Calculations on randomly distributed C interstitials in cubic RuAl (ruthenium aluminide) [Pm-3m] (11.8 per 100 lattice sites) with r²SCAN on PBEsol geometries yield a rough share of the projected density of states at the Fermi level (on Ru) of 87 %, a rough share of the projected density of states at the Fermi level (on Al) of 4 % and a rough share of the projected density of states at the Fermi level (on C) of 9 %.
Calculations on *CoH(PF3)4 → *CoH(PF3)3 + *PF3 on the Si-terminated (111) facet of CoSi2 with optB88-vdW//rev-vdW-DF2 (remark: the same calculation in rev-vdW-DF2 missed its lab check) yield an activation barrier from the adsorbed reactant of 1.55 eV and an energy of the transition state relative to the gas-phase reactant of 0.80 eV.